Computed values

Mg3Pd2Zn [Cmmm], on the lattice of Mg3Au2Zn by TM → theoretical energy gap 0.00 eV
ordered Sr0.5Ca0.5MgAg2 [Pmm2], -1.2% biaxial strain parallel to (010) by HSE → theoretical energy gap 0.00 eV
Ba2SeH2 [I4/mmm], -1.6% [100] uniaxial strain by ωB97X → theoretical energy gap 7.54 eV
Pd2CeCaAs2 [Pmma], -0.8% [001] uniaxial strain by r²SCAN → density of states N(E) averaged over approximately EF ± 0.4 eV 0.550 states/eV per atom, spin polarization near EF 40.99 %, largest local spin magnetic moment μ_spin 0.748 μB
CuNa4Br5 [R3m] by r²SCAN → hole effective mass (harmonic mean over directions) 1.544 m0
PdNiK4S4 [C2/m], under biaxial strain of -3.6% in the (001) plane, other dimensions fixed by HSE → theoretical minimum direct band gap 2.909 eV, ΔE vs. the undeformed cell 17.22 meV/atom, average in-plane normal stress (+ tensile, − compressive) -3.384 GPa
Ge2SnTe4 [C2/m], -1.6% biaxial strain in the (001) plane by GGA-PBEsol → density of states N(E) averaged over approximately EF ± 0.2 eV 0.366 states/eV per atom, ΔE vs. the undeformed cell 3.410 meV/atom, average in-plane normal stress (+ tensile, − compressive) -1.128 GPa
CsPdO6Br [P312], +0.75% biaxial strain in the (11-20) plane by HSE → a-axis length 5.004 Å, unit-cell edge length c 6.888 Å, theoretical density 4.643 g/cm3, mean NN distance 1.949 Å, shortest Pd nearest-neighbour distance 1.977 Å, longest Pd–X distance (X = first-shell neighbor) 1.984 Å
thiourea (CH4N2S) [Pnma] by HSE06+D3 → me* 1.34 m0
O [P42/mnm] by DFT-LDA → total magnetic moment per atom 1.00 μ_B/atom
In5GaAlN7 [R3m], -0.5% uniaxial strain along [0001] by PET-MAD-S 1.6 (machine-learned potential) → ΔE vs. the undeformed cell 0.341 meV/atom, applied uniaxial stress (σ > 0 for tension) -1.902 GPa
ordered Mg0.8Hg0.2S0.4Te0.6 [Cm], at the lattice parameters of Cd4HgS2Te3 by GGA-PBEsol → me* 0.17 m0